Computed values

1. GdB3F12 in P63/m: r2SCAN atomic volume 12.3 A^3/atom
2. Ti4BC2 in Cmcm: r2SCAN atomic volume 11.6 A^3/atom
3. CuYCaS3 in Pnma: r2SCAN atomic volume 21.3 A^3/atom
4. FeY4Sb in C2/c: r2SCAN atomic volume 27.6 A^3/atom
5. OsHoB2 in Pnma: r2SCAN atomic volume 12.3 A^3/atom
6. Bi2La2Sr in P4/mbm: r2SCAN+rVV10 atomic volume 35.3 A^3/atom
7. PaRh2Pt in P4/mmm: r2SCAN atomic volume 16.8 A^3/atom
8. Ni4Mg2C in I41/amd: r2SCAN atomic volume 11.6 A^3/atom
9. MnDyCsCl6 in P312: r2SCAN+U+rVV10 atomic volume 33.2 A^3/atom
10. Zr2WMo3 in R-3m: r2SCAN atomic volume 18.3 A^3/atom
11. ScCoTlF6 in C2/m: r2SCAN+U atomic volume 16.9 A^3/atom
12. Mg11Pd4Pt9 in Cmmm: r2SCAN atomic volume 15.6 A^3/atom
13. MnMg3Se4 in P-43m: r2SCAN+rVV10 atomic volume 25.8 A^3/atom
14. Ag2Sr2AsP in P-6m2: r2SCAN atomic volume 24.1 A^3/atom
15. Al3Fe4 in I4/mmm: r2SCAN atomic volume 12.7 A^3/atom
16. AuNi5Se8 in F-43m: r2SCAN atomic volume 18.7 A^3/atom